Computed values

Calculations on Na1 Sm1 Te2 [R-3m, No. 166] with r2SCAN+rVV10 yield a rms displacement along one axis at 0 K (Na) of 0.077 Å, a rms displacement along one axis at 0 K (Sm) of 0.039 Å and a rms displacement along one axis at 0 K (Te) of 0.040 Å.
With r2SCAN meta-GGA, we obtain for SrB2C2 [I4/mcm] a rms displacement along one axis at 0 K (Sr) of 0.038 Å, a rms displacement along one axis at 0 K (B) of 0.052 Å and a rms displacement along one axis at 0 K (C) of 0.054 Å.